Calculated properties

At the HSE06 level, tetragonal MgAl2O4 (I4_1/amd) shows a computed minimum direct band gap of 6.73 eV.